Calculations on the Cu-In-Bi compound Cu₄In₃Bi in C2/c with DFT-r2SCAN yield a crystal density of 8.755 g/cm³, an avg. NN distance rNN of 2.594 angstrom, a length of lattice vector a of 8.439 angstrom, a unit cell dimension b of 14.43 angstrom, a length of lattice vector c of 6.556 angstrom and a cell angle beta (conventional cell) of 129.9 degrees.
With DFT-r2SCAN, we obtain for Al₂Au₂Ni₂TaZr in P3m1 a crystal density of 10.89 g/cm³, an avg. NN distance rNN of 2.509 angstrom, a length of lattice vector a of 4.240 angstrom, a length of lattice vector c of 8.205 angstrom and an average distance from the Ta site to its first coordination shell of 2.426 angstrom.
With DFT-r2SCAN, we obtain for VAlO₃ (vanadium aluminum oxide) in P6₃/mmc a crystal density of 4.308 g/cm³, an avg. NN distance rNN of 1.889 angstrom, a length of lattice vector a of 3.117 angstrom, a length of lattice vector c of 11.54 angstrom and an average nearest-neighbor distance at the 5-coordinate Al site of 1.838 angstrom.
Calculations on the Y-Pt-Ga compound Y₂Pt₂Ga₃ in C2/m with DFT-r2SCAN yield a crystal density of 9.731 g/cm³, an avg. NN distance rNN of 2.714 angstrom, a length of lattice vector a of 10.11 angstrom, a unit cell dimension b of 4.299 angstrom, a length of lattice vector c of 6.658 angstrom and a cell angle beta (conventional cell) of 113.6 degrees.
With DFT-r2SCAN, we obtain for AlFe₃SiGe in P4/nmm a crystal density of 7.426 g/cm³, an avg. NN distance rNN of 2.391 angstrom, a length of lattice vector a of 3.967 angstrom and a length of lattice vector c of 8.392 angstrom.
With DFT-HSE06, we obtain for Tl2TeCl4Br2 in I4/mmm a crystal density of 4.833 g/cm³, an avg. NN distance rNN of 2.818 angstrom, a length of lattice vector a of 7.333 angstrom, a length of lattice vector c of 10.71 angstrom and an average nearest-neighbor distance at the 6-coordinate Te site of 2.584 angstrom.
Calculations on Cd₂Zn₂HgSTe₄ in P1 (ordering with P1 symmetry, 50% of pairs unlike) with DFT-HSE06 yield a crystal density of 5.980 g/cm³, an avg. NN distance rNN of 2.594 angstrom, a length of lattice vector a of 7.642 angstrom, a unit cell dimension b of 7.673 angstrom and a length of lattice vector c of 11.67 angstrom.
Calculations on TlPbBr₃ (thallium lead bromide) in Pnma with DFT-r2SCAN yield a crystal density of 6.390 g/cm³, an avg. NN distance rNN of 3.098 angstrom, a length of lattice vector a of 8.460 angstrom, a unit cell dimension b of 4.610 angstrom and a length of lattice vector c of 17.36 angstrom.